Computed values

Cu5Fe2Cr3O10 (C2/m) by r2SCAN+U -> atomic volume 11.1 Å3/atom
Be10Mn3O16 (P2/m) by r2SCAN+U -> maximum local moment m_max 2.46 Bohr magnetons, magnetization 0.00 T
CsFeF4 (P-62m) by r2SCAN+U -> formation energy per atom -2.84 eV atom⁻¹
Pt2Ga3 (P-3m1) by r2SCAN -> bulk elastic modulus 152 GPa